{"formula": "amorphous SiO₂ with 4.1 OH/nm²", "case": "reaction O-[C4H12NSi]* + Hf(MeCp)2Me(OMe) → O-Hf(MeCp)2(OMe)* + [C4H12NSi]Me (Hf(MeCp)2Me(OMe) = methoxo(methyl)bis(methylcyclopentadienyl)hafnium) at a full inhibitor layer of bis(dimethylamino)dimethylsilane (bound by SiMe2(NMe2)2 + H* → SiC4H12N* + C2H7N; 2.1 per nm²), A = 1.45 nm² per cell", "xc": "r2SCAN+rVV10", "remark": "not checked against measurements; a higher saddle may lie on the way; an unconfirmed saddle; one patch of a glass that a learned potential made; the slab has a lower form", "transition-state energy (relative to the separated reactants) [eV]": 1.91, "activation barrier (from the adsorbed state) [eV]": 2.82}